Computed values

Ca2MnO4 (Cmce) | HSE | electronic dielectric constant: 4.95 | index of refraction (n): 2.23 | refractive index anisotropy (Δn): 0.057 | reflectance R (hν < E<sub>g</sub>): 0.144 | high-frequency polarizability α<sub>∞</sub>: 10.9 Å³ per formula unit
ZnIn2GeO6 (R3) | r²SCAN (remark: without LO-TO splitting) | highest phonon wavenumber at q = 0 (without LO–TO splitting): 663 cm⁻¹
rhabdophane-type CePO<sub>4</sub>, absolute temperature 300 K | r2SCAN+U | grain-interior phonon thermal conductivity parallel to a at 100 nm grain size: 2.4 W/(m K) | lattice thermal conductivity κ<sub>L</sub> of an individual 100 nm crystallite along the b axis: 2.4 W/(m K) | lattice thermal conductivity along the c axis within a single 100 nm grain: 4.0 W/(m K)
P (P2/m) | HSE | electronic dielectric constant: 10.8 | index of refraction (n): 3.28 | refractive index anisotropy (Δn): 0.844 | reflectance R (hν < E<sub>g</sub>): 0.284 | high-frequency polarizability α<sub>∞</sub>: 3.69 Å³ per formula unit [expt.: P (black phosphorus, Cmce): size of the birefringence 0.245 (at 520 nm); P (white, I-43m): refractive index 2.093 (at 657 nm)]